DFT-r2SCAN predicts that migration of the gold interstitial in hexagonal lanthanum oxide (q = +1) has a migration barrier within the (0 0 1) plane of 0.48 eV and an upper-bound migration barrier for 3D percolation of 1.49 eV.
r²SCAN on a learned potential's paths predicts that migration of the silver interstitial in Ag1 Ge1 La3 S7 (P6_3) (ion charge: 1, path: the easiest) has a migration energy barrier of 0.30 eV.
r²SCAN on a learned potential's paths gives migration of the aluminum interstitial in zinc-blende aluminum arsenide (F-43m) (ion charge: 3, path: the easiest) a migration energy barrier of 1.09 eV.
HSE06 on a learned potential's paths predicts that migration of the silver interstitial in Ag1 Al3 As2 Te2 (P-4m2) (ion charge: 1, path: the easiest) has a migration energy barrier of 0.10 eV.
DFT-r2SCAN predicts that Ar migration by the interstitial mechanism in Al2O3 (θ-phase, charge 0) (remark: this method missed its lab check) has a migration energy barrier in the [0 1 0] direction of 0.36 eV.
DFT-r2SCAN predicts that Cl migration by the interstitial mechanism in Ga2O3 (β-phase, charge +1) (remark: this method missed its lab check) has a migration energy barrier in the [0 1 0] direction of 0.29 eV.
CCSD(T) embedded in RPA+ gives migration of the carbon interstitial in tetragonal tin monoxide (q = -2) (remark: In r2SCAN a form with the displaced host atom further from the guest, or the host further rearranged, lies up to 0.8 eV below the lowest compact form; The program warned of gap_may_close; this method missed its lab check) a migration energy within the (0 0 1) plane of 1.44 eV.
DFT-r2SCAN predicts that C migration by the interstitial mechanism in Y3Al5O12 (garnet, charge +4) (remark: this method missed its lab check) has an Em (3D) of 2.13 eV.
RPA+ on r²SCAN's orbitals predicts that oxygen vacancy migration in tetragonal strontium titanate (q = +2) (remark: not checked against measurements) has a migration barrier for a nearest-neighbor hop of 2.77 Å of 0.55 eV.
DFT-HSE06 predicts that migration of the nitrogen interstitial in zinc-blende gallium phosphide (q = -1) has an Em (3D) of 2.05 eV.
DFT-r2SCAN gives migration of the antimony interstitial in zinc-blende indium phosphide (q = +3) an Em (3D) of 0.83 eV.
DFT-r2SCAN gives migration of the copper interstitial in ordered zinc-blende InGaAs2 (q = +1) (remark: The lowest form's or the saddle's largest moves, in the smaller cell and then in HSE06, add up to over 0.8 Å, so HSE06's value is less sure) a migration barrier within the (0 0 1) plane of 0.40 eV and an upper-bound migration barrier for 3D percolation of 0.45 eV.